First-principles data

At the DFT-r2SCAN level, PdRbCsSe$_2$ (C2/m) (C2/m ordering, 71% unlike pairs) shows a computed E$_g$ of 1.12 eV.
At the DFT-r2SCAN level, In$_4$SbSe$_3$ (I4/mmm) (biaxially strained by -0.5% in the (001) plane) shows an out-of-plane strain normal to (001) of 0.428 %.
At the sX-LDA level, C$_{10}$H$_8$Br$_2$Cl$_2$N$_2$Pd (P$\bar{1}$) (at 0.5 GPa) (remark: doubtful) shows an electron effective mass of 5.00 m_0.
According to r2SCAN+D3(BJ), NbS$_2$H (R3m) has a hole effective mass (harmonic mean over directions) of 0.910 m_0, a G$_{VRH}$ of 38.45 GPa, a VRH Young's modulus of 95.15 GPa, an elastic stiffness c11 of 242.6 GPa and an elastic stiffness c12 of 75.16 GPa.
According to PBEsol+DMFT, Ru3Pt2NiAl2 (P4/mmm) has a max. long-lived d moment (PM state) of 0.202 μ_B, a largest unscreened (instantaneous) d-shell local moment of 1.619 μ_B and a m*/m$_{band}$ of 1.183.
At the DFT (LDA) level, LiVSe2 (R3m) (+0.75% biaxial strain in the (0001) plane) shows a computed E$_g$ (direct) of 0.796 eV.
According to DFT-HSE06, Pt$_2$Nb (Immm) has a formation energy from the elements of -0.86 eV per atom.
At the DFT-HSE06 level, beta-SnS (Cmcm) shows a computed E$_g$ of 0.71 eV. In the lab, SnS (Pnma) shows a band gap of 1.09 eV.
At the HSEsol level, WHf$_6$Si (Pm$\bar{3}$) shows a volume of 19.6 Å³/atom.
At the GFN1-xTB (tight binding) level, Pt$_7$Sb (Fm$\bar{3}$m) shows a volume of 15.8 Å³/atom.
According to PBEsol+DMFT, TiSeSN$_3$Cl$_2$ (P$\bar{1}$) has a max. long-lived d moment (PM state) of 0.068 μ_B, a largest unscreened (instantaneous) d-shell local moment of 1.319 μ_B and a m*/m$_{band}$ of 1.035.
At the MACE-MPA-0 (machine-learned potential) level, PbPt$_3$Sb$_2$ (Cmcm) shows a B$_0$ of 108 GPa.